Simulation summary

Q: What does r²SCAN+rVV10 shifted to the HSE06 gap give for Ag2GeTe3 [Cmc21]?
A: The a-axis refractive index at 589 nm is 3.55, the refractive index nb at 589 nm is 3.07 and the refractive index along the c axis at 589 nm is 3.22.

Q: What does r2SCAN give for Ca3Pd9GeB2 [P-3m1]?
A: The atomic volume is 17.0 Å³/atom.